Within HSE06, BaSrAl3GaO8 (P3) (remark: doubtful: it includes the strain energy of another functional's geometry) is found to have a formation energy referenced to the P-31m phases of BaSrAl4O8 and BaSrGa4O8 of 1.160 meV atom⁻¹. BaSrAl2Ga2O8 (P-3) was studied in PBEsol+D3 (remark: doubtful: it includes the strain energy of another functional's geometry), where its formation energy referenced to the P-31m phases of BaSrAl4O8 and BaSrGa4O8 equals 1.026 meV atom⁻¹.